DFT results

Q: What does r²SCAN+rVV10 give for the reaction PH3(g) + H* → PH2* + H2(g) (exchange with a surface group; the two bonds swap partners) at a surface Si atom on Si0.5Ge0.5(001)-2×1 with H surface coverage, in-plane lattice constant fixed to that of Si (ε = −2.0%) (2.36 nm² slab cell) (remark: one random arrangement of the alloy)?
A: The formed P-Si bond length in the final state (FS) is 2.27 Å.

Q: What does a collision-limit estimate on ωB97M(2)//PBE0-D3(BJ) give for the gas-phase reaction MgCl(OSiMe3) → MgCl + OSiMe3 (remark: not checked against measurements)?
A: The log₁₀ of the upper-bound high-pressure-limit rate coefficient in s⁻¹ at 200 °C is -33.2, the log₁₀ of the upper-bound high-pressure-limit rate coefficient in s⁻¹ at 300 °C is -24.2 and the log₁₀ of the upper-bound high-pressure-limit rate coefficient in s⁻¹ at 400 °C is -17.8.